{"formula": "orthorhombic Ir₂Mg₂PdY₃Zn", "sg": "Amm2", "case": "(011) facet, outermost layer Mg, subsurface Ir", "xc": "r²SCAN", "vacuum work function [eV]": 3.7}
{"formula": "cubic Co₄MgTi", "sg": "F-43m", "case": "(111) facet, outermost layer half a layer of Mg, subsurface Co", "xc": "r²SCAN", "vacuum work function [eV]": 4.0}